Task: estimate the HSE06's gap, shifted by Allen-Heine-Cardona theory (r²SCAN) and a learned potential's expansion (of a structure that only it relaxed) result for CuGaSeS (No. 24).
Answer: E$_g$ (300 K, r2SCAN phonons) 1.63 eV

Task: estimate the HSE06's gap, shifted by Allen-Heine-Cardona theory (r²SCAN) and a learned potential's expansion (of a structure that only it relaxed) result for defect chalcopyrite ZnGa2Te4 (I-4).
Answer: E$_g$ (300 K, r2SCAN phonons) 1.73 eV

Task: estimate the HSE06's gap, shifted by Allen-Heine-Cardona theory (r²SCAN) and a learned potential's expansion (of a structure that only it relaxed) result for RbSbS3 (P21).
Answer: E$_g$ (300 K, r2SCAN phonons) 2.16 eV